Formula & Space group & Case & Method & Remark & Elastic Debye temperature [K] & measured \\
\hline
rhombohedral InAlO3 & R3c & - & DFT (PBEsol) & - & 619.8 & - \\
tetragonal Cs2Rb2Mg4Sb3As & I4mm & - & DFT (PBEsol) & - & 183.6 & - \\
orthorhombic Mg2AlSi2 & Immm & - & DFT (r2SCAN) & - & 452.3 & - \\
HfHgGa2 & P4/mmm & - & DFT (PBEsol) & - & 243.4 & - \\
hexagonal MoC & P-6m2 & in the VC lattice & DFT (r2SCAN) & - & 917.2 & unstrained MoC (phase not stated): Debye temperature = 620 K \\
TaPt2Ni & I4/mmm & - & EAM (force field) & doubtful: it relaxed to a cell whose proportions differ from the given one's by over 8% & 229.6 & - \\
YbCl2 & Pnnm & - & DFT (PBEsol) & - & 189.0 & - \\
Ni2PtMn & Pmmm & - & MACE-MPA-0 (machine-learned potential) & - & 371.7 & - \\